Simulation summary

zinc-blende SiGe (space group F-43m) was studied in PET-OMAD-S (machine-learned potential), where its relative energy vs. the R-3m polymorph equals 1.14 meV/atom.
Within DFT-PBE, CdCl2 (space group P-3m1) (remark: doubtful: it includes the strain energy of another functional's geometry) is found to have a relative energy vs. the R-3m polymorph of 1.27 meV/atom.
Within DFT-PBE, HfZrO4 (space group I41/a) (remark: doubtful: it includes the strain energy of another functional's geometry) is found to have a relative energy vs. the R-3m polymorph of -33.28 meV/atom.